Calculated properties

crystal; system; method; remark; activation barrier from the adsorbed reactant [eV]; energy of the transition state relative to the gas-phase reactant [eV]
Ni(CH2CHCH2)2(ads) → Ni(CH2CHCH2)(ads) + CH2CHCH2(ads) on NiAl(110) (Al/Ni termination, Al precoverage 12.8 nm⁻²); slab cell with a surface area of 0.94 nm²; rev-vdW-DF2; "this method missed its lab check on clean surfaces' barriers; the surface itself rearranges"; 0.04; -1.95